Calculated properties

When ordered Cd0.75Hg0.25Te in Cm (+2% (100) biaxial strain, out-of-plane dimension fixed) is calculated with DFT (PBEsol) (remark: doubtful), the E_strain is 7.237 meV per atom.
When gallium aluminum phosphide (GaAl6P7) in R3m (uniaxially strained by +3% along [1-100]) is calculated with MACE-MPA-0+D3(BJ) (machine-learned potential), the E_strain is 6.721 meV per atom and the σ (uniaxial, tension positive) is 3.637 GPa.
We ran PET-OMat-S (machine-learned potential) on CaCu5-type LaCo5 (biaxially strained by +1.6% in the (11-20) plane) and found that its E_strain is 1.042 meV per atom and its average in-plane stress (σxx + σyy)/2 (tensile > 0) is 0.969 GPa.
We ran DFT (PBEsol) on a 2D slab of BiSb3Te6 (strained +0.5% along both in-plane axes) and found that its E_strain is 0.240 meV per atom and its average in-plane stress (tensile positive) is 0.376 N/m.
When ordered InP0.5As0.5 in Pm (biaxially strained by +0.5% in the (001) plane) is calculated with GFN1-xTB (tight binding), the E_strain is 0.421 meV per atom and the average in-plane stress (σxx + σyy)/2 (tensile > 0) is 0.487 GPa.
We ran PET-OMat-S (machine-learned potential) on ordered NbAs0.5P0.5 in Cm (uniaxially strained by -1% along [001]) and found that its E_strain is 1.008 meV per atom and its σ (uniaxial, tension positive) is -1.923 GPa.
We ran GFN1-xTB (tight binding) on InAlPAs in R3m (biaxially strained by +1% in the (0001) plane) and found that its E_strain is 1.648 meV per atom and its average in-plane stress (σxx + σyy)/2 (tensile > 0) is 1.129 GPa.
When silver fluoride (AgF) in Pm-3m (biaxially strained by +2% in the (001) plane) is calculated with SCAN, the E_strain is 3.185 meV per atom and the average in-plane stress (σxx + σyy)/2 (tensile > 0) is 2.544 GPa.
When magnesium iron oxide (MgFe2O4) in I4_1/amd (uniaxially strained by -2.4% along [100]) is calculated with PET-OMat-S (machine-learned potential) (remark: doubtful), the E_strain is 3.766 meV per atom and the σ (uniaxial, tension positive) is -4.617 GPa.
We ran DFT (PBEsol) on strontium silicide (SrSi2) in P4_132 (-4.5% (111) biaxial strain, out-of-plane dimension fixed) and found that its E_strain is 52.83 meV per atom and its average in-plane stress (σxx + σyy)/2 (tensile > 0) is -8.947 GPa.
We ran DFT-LDA on TiSi in Cmmm (-1.6% uniaxial strain along [001]) (remark: doubtful) and found that its E_strain is 2.121 meV per atom.
When potassium gallium selenide (KGaSe2) in I-42d (biaxially strained by +2.4% in the (001) plane) is calculated with DFT (PBEsol), the E_strain is 5.311 meV per atom and the average in-plane stress (σxx + σyy)/2 (tensile > 0) is 1.297 GPa.
We ran PBE+D3 on InSb-I (uniaxially strained by -1% along [111]) and found that its E_strain is 0.659 meV per atom and its σ (uniaxial, tension positive) is -0.623 GPa.
When Hf3Ti2N5 in R-3m (-2.25% biaxial strain in the (0001) plane, other dimensions held) is calculated with DFT (PBEsol) (remark: doubtful), the E_strain is 23.83 meV per atom.
When ordered PdSe0.5Te0.5 in P-6m2 (+2% (0001) biaxial strain, out-of-plane dimension fixed) is calculated with PET-MAD-S 1.6 (machine-learned potential), the E_strain is 11.07 meV per atom and the average in-plane stress (σxx + σyy)/2 (tensile > 0) is 4.155 GPa.
We ran PET-OMAD-S (machine-learned potential) on yttrium scandium aluminum nitride (YScAlN3) in P3m1 (uniaxially strained by -2.4% along [1-100]) and found that its E_strain is 6.279 meV per atom and its σ (uniaxial, tension positive) is -7.870 GPa.
We ran PET-MAD-S 1.6 (machine-learned potential) on a 2D slab of ordered HfTe1.5S1.5 (strained +1% along both in-plane axes) and found that its E_strain is 0.958 meV per atom and its average in-plane stress (tensile positive) is 0.528 N/m.
We ran Stillinger-Weber (force field) on a sheet of WMoS4 (+1% biaxial strain in its plane) and found that its E_strain is 2.502 meV per atom and its average in-plane stress (tensile positive) is 1.384 N/m.
We ran PET-OMAD-S+D3(BJ) (machine-learned potential) on ordered WS1.5Se0.5 in Pmm2 (uniaxially strained by +1% along [001]) and found that its E_strain is 1.112 meV per atom and its σ (uniaxial, tension positive) is 2.154 GPa.
We ran DFT (PBEsol) on indium gallium oxide (InGaO3) in R32 (biaxially strained by -1.5% in the (10-10) plane) and found that its E_strain is 4.792 meV per atom and its average in-plane stress (σxx + σyy)/2 (tensile > 0) is -4.328 GPa.
When cobalt nickel silicide (CoNiSi4) in P4/mmm (+1.5% [100] uniaxial strain, lateral dimensions fixed) is calculated with GFN1-xTB (tight binding), the E_strain is 1.947 meV per atom and the σ (uniaxial, tension positive) is 2.664 GPa.
When lithium barium tantalum oxide (Li2BaTa2O7) in I4/mmm (uniaxially strained by +0.75% along [110]) is calculated with PET-OMat-S (machine-learned potential), the E_strain is 0.515 meV per atom and the σ (uniaxial, tension positive) is 1.752 GPa.
When ordered W0.5Mo0.5N in Pmm2 (biaxially strained by +2% in the (010) plane) is calculated with SevenNet-0 (machine-learned potential), the E_strain is 13.80 meV per atom and the average in-plane stress (σxx + σyy)/2 (tensile > 0) is 10.31 GPa.
We ran DFT-LDA on alpha-Ga2O3 in R-3c (+1.5% [1-100] uniaxial strain, lateral dimensions fixed) and found that its E_strain is 2.622 meV per atom and its σ (uniaxial, tension positive) is 5.746 GPa.
We ran Tersoff (force field) on ordered Ge0.25Si0.75 in R3m (biaxially strained by +1.2% in the (0001) plane) and found that its E_strain is 3.782 meV per atom and its average in-plane stress (σxx + σyy)/2 (tensile > 0) is 2.408 GPa.
When LuGa2AlO6 in Cm (+3% biaxial strain in the (001) plane, other dimensions held) is calculated with PBE+D3(BJ), the E_strain is 20.63 meV per atom and the average in-plane stress (σxx + σyy)/2 (tensile > 0) is 8.697 GPa.
We ran PBE+D3(BJ) on WMoS2Se2 in P3m1 (biaxially strained by +2.4% in the (0001) plane) and found that its E_strain is 16.36 meV per atom and its average in-plane stress (σxx + σyy)/2 (tensile > 0) is 5.657 GPa.
We ran GFN1-xTB (tight binding) on zinc-blende AlAs (biaxially strained by -4.5% in the (110) plane) and found that its E_strain is 31.55 meV per atom and its average in-plane stress (σxx + σyy)/2 (tensile > 0) is -4.989 GPa.
We ran PET-OMat-S (machine-learned potential) on calcium lanthanum iron oxide (CaLa2FeO6) in R-3 (uniaxially strained by +1% along [0001]) and found that its E_strain is 0.638 meV per atom and its σ (uniaxial, tension positive) is 1.501 GPa.
We ran GFN1-xTB (tight binding) on Ga8SnGeO16 in P-1 (biaxially strained by -3% in the (010) plane) (remark: doubtful: it relaxed to a cell whose proportions differ from the given one's by over 8%) and found that its E_strain is 9.903 meV per atom and its average in-plane stress (σxx + σyy)/2 (tensile > 0) is -1.652 GPa.
We ran DFT (PBEsol) on ordered Ge1.5Si1.5C in Pmm2 (+3.6% (001) biaxial strain, out-of-plane dimension fixed) (remark: doubtful) and found that its E_strain is 30.28 meV per atom.
We ran DFT (PBEsol) on LuScSi2O7 in C2 (+3.6% biaxial strain in the (100) plane, other dimensions held) and found that its E_strain is 30.37 meV per atom and its average in-plane stress (σxx + σyy)/2 (tensile > 0) is 10.68 GPa.